DFT results

Formula  Space group  Functional  Remark  YPtAg–ScPtAg mixing energy (Cmcm endmembers as reference) [meV per atom]
Y3ScPt4Ag4  Cm  HSE12+SOC  doubtful: it includes the strain energy of another functional's geometry  9.831